SrCu10O6 (Pnna) (temperature: 300) was studied in Boltzmann equation in r²SCAN+U, where its average lattice thermal conductivity at room temperature from the Boltzmann transport equation with r2SCAN+U equals 1.18 W m-1 K-1, its r2SCAN+U BTE phonon thermal conductivity κph in the direction of poorest heat conduction at room temperature equals 0.96 W m-1 K-1, its lattice thermal conductivity anisotropy κ_max/κ_min at room temperature (r2SCAN+U, BTE) equals 1.52, its mean relative phonon linewidth at room temperature (r2SCAN+U) equals 3.1 % and its proportion of κ_lat carried by intermode tunnelling at room temperature calculated with r2SCAN+U equals 32 %.
AlWO4 (C2/m) (temperature: 300, grain: 20) was studied in Boltzmann equation in r²SCAN+U, where its average lattice thermal conductivity at room temperature from the Boltzmann transport equation with r2SCAN+U equals 32.32 W m-1 K-1, its r2SCAN+U BTE phonon thermal conductivity κph in the direction of poorest heat conduction at room temperature equals 18.60 W m-1 K-1, its lattice thermal conductivity anisotropy κ_max/κ_min at room temperature (r2SCAN+U, BTE) equals 2.39, its average phonon linewidth-to-frequency ratio at room temperature from the Boltzmann transport equation with r2SCAN+U equals 0.90 %, its off-diagonal share of the phonon thermal conductivity at room temperature in an r2SCAN+U BTE calculation equals 1.00 % and its average κ_lat (r2SCAN+U, 300 K, grain size 20 nm) equals 9.5 W m-1 K-1.
Within Boltzmann equation in r²SCAN+U, Cr3CsNi2O12Tl (No. 198) (temperature: 300) (remark: without scattering by spins) is found to have an average lattice thermal conductivity at room temperature from the Boltzmann transport equation with r2SCAN+U of 0.65 W m-1 K-1, a r2SCAN+U BTE phonon thermal conductivity κph in the direction of poorest heat conduction at room temperature of 0.65 W m-1 K-1 and a lattice thermal conductivity anisotropy κ_max/κ_min at room temperature (r2SCAN+U, BTE) of 1.00.
monoclinic cupric oxide (No. 15) (temperature: 300, grain: 50) was studied in Boltzmann equation in r²SCAN+U (remark: without scattering by spins), where its average lattice thermal conductivity at room temperature from the Boltzmann transport equation with r2SCAN+U equals 53.54 W m-1 K-1, its r2SCAN+U BTE phonon thermal conductivity κph in the direction of poorest heat conduction at room temperature equals 33.99 W m-1 K-1, its lattice thermal conductivity anisotropy κ_max/κ_min at room temperature (r2SCAN+U, BTE) equals 2.03 and its average κ_lat (r2SCAN+U, 300 K, grain size 50 nm) equals 23.3 W m-1 K-1. Measurements on CuO (C2/c) find a thermal conductivity of 13.5 W/(m K) (298 K).
Within Boltzmann equation in r²SCAN+U, tristrontium tungstate (No. 14) (temperature: 300) is found to have an average lattice thermal conductivity at room temperature from the Boltzmann transport equation with r2SCAN+U of 1.80 W m-1 K-1, a r2SCAN+U BTE phonon thermal conductivity κph in the direction of poorest heat conduction at room temperature of 1.69 W m-1 K-1, a lattice thermal conductivity anisotropy κ_max/κ_min at room temperature (r2SCAN+U, BTE) of 1.15, a mean relative phonon linewidth at room temperature (r2SCAN+U) of 4.6 % and a proportion of κ_lat carried by intermode tunnelling at room temperature calculated with r2SCAN+U of 25 %.
Ni7O10 (P2/m) (temperature: 300) was studied in Boltzmann equation in r²SCAN+U (remark: without scattering by spins), where its average lattice thermal conductivity at room temperature from the Boltzmann transport equation with r2SCAN+U equals 17.49 W m-1 K-1, its r2SCAN+U phonon thermal conductivity at room temperature in the direction of poorest heat conduction equals 8.21 W m-1 K-1 and its κL,max/κL,min (r2SCAN+U, 300 K) equals 3.9.
Within Boltzmann equation in r²SCAN+U, LiMoO2 (No. 166) (temperature: 300) (remark: without scattering by spins) is found to have an average lattice thermal conductivity at room temperature from the Boltzmann transport equation with r2SCAN+U of 6.77 W m-1 K-1, a r2SCAN+U phonon thermal conductivity at room temperature in the direction of poorest heat conduction of 4.34 W m-1 K-1 and a κL,max/κL,min (r2SCAN+U, 300 K) of 1.8.
Ni2O6SeZn (No. 148) (temperature: 300) was studied in Boltzmann equation in r²SCAN+U (remark: without scattering by spins), where its average lattice thermal conductivity at room temperature from the Boltzmann transport equation with r2SCAN+U equals 5.98 W m-1 K-1, its r2SCAN+U phonon thermal conductivity at room temperature in the direction of poorest heat conduction equals 2.51 W m-1 K-1 and its κL,max/κL,min (r2SCAN+U, 300 K) equals 3.1.